Formula & Space group & Case & Functional & Result \\
\hline
UNi2Sn & #225 & point defect v_Sn×, 32-site supercell, all Δμ = 0 relative to the elemental phases & PBEsol & energy of formation 3.4 eV \\
NaIn2BiI6 & #146 & - & SCAN+rVV10 & calculated largest Eg near the Fermi energy 2.167 eV; calculated ε(lowest unoccupied) − ε(highest occupied) 2.167 eV \\